First-principles data

* amorphous In-Ga-Zn-O (In:Ga:Zn = 3:2:1), In atom (bonded to 5 O; to 6 O without the defect; 3.45 Å from the defect) at an O vacancy with one H 6.8 Å away (charge +1; as H on metal; the missing O was bonded to 2 In, 1 Ga and 1 Zn; the metals nearest to the vacant site are Zn at 1.9 Å, In at 1.9 Å, Ga at 2.3 Å, In at 2.5 Å and In at 3.4 Å): r2SCAN meta-GGA (remark: such values missed their lab check, which had only other elements; a learned potential made the glass; includes a lasting rearrangement of the glass) quadrupole coupling constant C_Q of ¹¹⁵In 134 MHz, η (EFG) 0.78
* hydroxylated m-HfO2(-111) surface (OH coverage: 2.3 nm⁻² terminal, 2.3 nm⁻² bridging), band of the O-H stretch of hydrogen-bonded OH bonded to two Hf (the lower in wavenumber of 2 such; one mode per cell) at the reacting site after the step O-H* + SiCl4 → O-SiCl3* + HCl, in-plane cell area of 1.3 nm²: rev-vdW-DF2 (remark: not checked against measurements; the product may have lower forms) surface-normal component of the infrared intensity per cell 20 km/mol
* reaction of HBr with Al(OH)2(H2O)–OAl(OH)2(H2O) (model compound for Al2O3) that cleaves the Al–O linkage in aqueous solution, 3 additional explicit water molecules, 1 M pre-associated etchant, alternative to the lowest pathway found, incoming group binds to the metal first: LC-ωPBE-D3(BJ)/SMD//B3LYP-D4 (remark: this method missed its lab check; the vibrations don't confirm a saddle; the metal has fewer neighbors than in many solids, so may react far more easily than its film; the metal may hold too few waters; ωB97M-V's barriers on metals are below measured ones; forms with a further bridge, which can be much lower, were left out) activation free energy at 25 °C (largest rise from the reactants or any earlier minimum) 62.3 kJ/mol
* 4H-SiC, Pt at an interstitial site (Pt_i), 4H polytype, charge +2, atom: C with 2 Si at 1.79 to 1.86 Å and 1 Pt at 1.84 Å, 1.8 Å from the defect: r2SCAN meta-GGA ground-state Bader charge of C -1.39 e